First-principles data

When magnesium lanthanum tantalum oxide (Mg₂LaTaO₆) [#148] is calculated with PW91, the average volume per atom is 13.2 Å^3/atom.